Computed values

Compound; Symmetry; System; Theory; Result
Al; No. 225; Mn_Al-H_i pair, separated by 1.70 Å, 4 host atoms adjacent to both, 5 Al around H, 108-site supercell; r2SCAN; "change in the relaxation volume on pairing -2.2 Å³; largest displacement of a host atom 0.05 Å; Bader charge of Mn -0.25 e; shortest Mn-Al distance 2.77 Å; displacement of Mn off the lattice site 0.01 Å; Bader charge of H -1.10 e"
Cu; Fm-3m; F-O pair (F on Cu's site and interstitial O), 108-site supercell, 2.73 Å apart, sharing 2 host neighbours, O beside 6 Cu; r2SCAN; "change in the relaxation volume on pairing -0.1 Å³; largest displacement of a host atom 0.26 Å; Bader charge of F -0.76 e; shortest F-Cu distance 2.21 Å; displacement of F off the lattice site 0.50 Å; Bader charge of O -1.14 e"